| compound | system | method | remark | ²⁹Si a_iso [MHz] | ²⁹Si anisotropic HFCC A_aniso (A∥ = A_iso + 2A_aniso) [MHz] |
|---|---|---|---|---|---|
| c-silicon | vacancy–vacancy defect pair (VSi–VSi), charge +1, spin 1/2, about C2h symmetry, nucleus: Si with 3 Si at 2.33 to 2.34 Å, with the most spin, mean of 2 alike | HSE06 | the ground state is unsure; not the lowest state that a search found; the isotropic part lacks core polarization | -186 | -35.8 |